non-crystalline In-Zn oxide of metal composition In:Zn = 1:1, O atom (bonded to 2 In and 1 Zn at 1.92 to 2.12 Å), quenched structure 6, no defects by r2SCAN meta-GGA (remark: such values missed their lab check; a learned potential made the glass) => quadrupole coupling C_Q of ¹⁷O 3.79 MHz, field-gradient asymmetry η 0.11
non-crystalline Ga-Zn oxide of metal composition Ga:Zn = 2:1, O atom (bonded to 1 Ga and 2 Zn; 3.91 Å from the defect) at interstitial H (charge -1; as a hydroxyl; nearest metals Ga at 2.5 Å, Zn at 2.5 Å, Zn at 2.5 Å, Zn at 2.6 Å and Ga at 2.7 Å) by HSE06 on r²SCAN geometries (remark: such values missed their lab check; a learned potential made the glass; metals trap two of the electrons; includes a lasting rearrangement of the glass; the sign means little, as η is near 1) => quadrupole coupling C_Q of ¹⁷O 4.55 MHz
non-crystalline Ga-Zn oxide of metal composition Ga:Zn = 5:1, O atom (bonded to 3 Ga at 1.81 to 1.88 Å) (the higher in coupling of 2 such), quenched structure 5, no defects by r2SCAN meta-GGA (remark: such values missed their lab check; a learned potential made the glass) => quadrupole coupling C_Q of ¹⁷O 5.05 MHz, field-gradient asymmetry η 0.45
amorphous Ga2O3, O atom (bonded to 4 Ga at 1.92 to 2.09 Å), defect-free, quenched sample 5 by HSE06 on r²SCAN geometries (remark: such values missed their lab check; a learned potential made the glass) => quadrupole coupling C_Q of ¹⁷O -1.37 MHz
amorphous multicomponent oxide with In, Ga and Zn cations in a mole ratio of 3:2:1, O atom (neighbours Ga at 1.88 Å (which has 4 O), Ga at 1.90 Å (5 O), In at 2.41 Å (6 O), In at 2.43 Å (5 O); 2.47 Å from the defect) at interstitial H (charge -1; as H on metal; nearest metals In at 1.8 Å, Ga at 1.9 Å, Ga at 2.3 Å, In at 2.6 Å and Ga at 3.7 Å) by HSE06 on r²SCAN geometries (remark: such values missed their lab check; a learned potential made the glass; usually not the lowest form at this charge; includes a lasting rearrangement of the glass) => quadrupole coupling C_Q of ¹⁷O 3.73 MHz, field-gradient asymmetry η 0.27
amorphous In-Ga-Zn oxide (In:Ga:Zn = 1:1:4), O atom (bonded to 1 In, 1 Ga and 1 Zn; 3.37 Å from the defect) at an O vacancy (charge +2; the missing O was bonded to 4 Zn; nearest metals Zn at 1.9 Å, Zn at 2.0 Å, Zn at 2.2 Å, Zn at 2.5 Å and Zn at 3.4 Å) by HSE06 on r²SCAN geometries (remark: such values missed their lab check; a learned potential made the glass; includes a lasting rearrangement of the glass) => quadrupole coupling C_Q of ¹⁷O 6.15 MHz
InGaZnO₄ (amorphous, quench rate = 3 K/ps), O atom (bonded to 1 In, 1 Ga and 2 Zn; 2.13 Å from the defect) at interstitial H (charge -1; as a hydroxyl; nearest metals Ga at 2.4 Å, Ga at 2.4 Å, Zn at 2.6 Å, Ga at 3.2 Å and Ga at 3.3 Å) by HSE06 on r²SCAN geometries (remark: such values missed their lab check; a learned potential made the glass; it may ionize in a larger cell; metals trap two of the electrons, and in HSE06 such forms are almost never as stable as charge +1) => quadrupole coupling C_Q of ¹⁷O 2.38 MHz
amorphous In-Ga-Zn oxide (In:Ga:Zn = 1:3:6), O atom (bonded to 1 Ga and 2 Zn; 2.97 Å from the defect) at interstitial H (charge -1; as H on metal; nearest metals Zn at 1.7 Å, Ga at 1.9 Å, Zn at 2.1 Å, Ga at 2.4 Å and Zn at 2.9 Å) by HSE06 on r²SCAN geometries (remark: such values missed their lab check; a learned potential made the glass; usually not the lowest form at this charge) => quadrupole coupling C_Q of ¹⁷O 4.47 MHz
amorphous In-Ga-Zn oxide (In:Ga:Zn = 2:1:1), O atom (bonded to 2 In and 1 Ga; to 2 In and 2 Ga without the defect; 3.82 Å from the defect) at an O vacancy (charge +2; the missing O was bonded to 1 In, 2 Ga and 1 Zn; nearest metals Ga at 2.1 Å, Ga at 2.3 Å, In at 2.7 Å, Ga at 3.0 Å and Zn at 3.0 Å) by r2SCAN meta-GGA (remark: such values missed their lab check; a learned potential made the glass; includes a lasting rearrangement of the glass) => quadrupole coupling C_Q of ¹⁷O 2.90 MHz, field-gradient asymmetry η 0.83
amorphous In-Zn oxide (In:Zn = 2:1), O atom (bonded to 1 In and 3 Zn; 2.75 Å from the defect) at interstitial H (charge +1; as a hydroxyl; nearest metals Zn at 2.3 Å, Zn at 2.4 Å, In at 2.7 Å, Zn at 2.9 Å and In at 2.9 Å) by r2SCAN meta-GGA (remark: such values missed their lab check; a learned potential made the glass) => quadrupole coupling C_Q of ¹⁷O 4.29 MHz, field-gradient asymmetry η 0.20
amorphous multicomponent oxide with In, Ga and Zn cations in a mole ratio of 3:1:2, O atom (bonded to 1 In, 1 Ga and 2 Zn; to 1 In, 1 Ga and 1 Zn without the defect; 3.52 Å from the defect) at an O vacancy (charge 0; the missing O was bonded to 4 In; nearest metals In at 2.0 Å, In at 2.1 Å, In at 2.2 Å, In at 2.6 Å and Ga at 3.5 Å) by HSE06 on r²SCAN geometries (remark: such values missed their lab check; a learned potential made the glass; includes a lasting rearrangement of the glass) => quadrupole coupling C_Q of ¹⁷O 2.69 MHz
amorphous In-Zn oxide (In:Zn = 1:2), O atom (bonded to 2 In and 3 Zn; to 1 In and 3 Zn without the defect; 3.62 Å from the defect) at an O vacancy holding two H (charge +2; as one H on metal and a hydroxyl; the missing O was bonded to 2 In and 2 Zn; nearest metals Zn at 1.9 Å, In at 2.4 Å, Zn at 2.7 Å, In at 2.7 Å and Zn at 3.1 Å) by LAK on r²SCAN geometries (remark: such values missed their lab check; a learned potential made the glass) => quadrupole coupling C_Q of ¹⁷O 3.24 MHz